Simulation summary

DFT-r2SCAN run on near-interface H_i at the GaN(0001)/Al2O3 interface, 1.3 Å into the GaN from interface 1, the Ga face, (0001), of GaN against Al2O3, bonded to 1 N at charge +1, bonded to 1 Ga at charge -1, Fermi level at the VBM of GaN, against H2 molecules (remark: one site in one model; not checked against measurements) finished: formation energy (charge +1) = -0.30 eV
optB86b-vdW on r2SCAN geometries run on niobium carbide [Fm-3m, cubic], neutral V_Nb center, chemical potentials bounded by the elemental phases or spontaneous vacancy formation, competing compounds not considered (remark: not checked against measurements) finished: formation energy (Nb-rich) = 3.50 eV, formation energy (C-rich) = 3.38 eV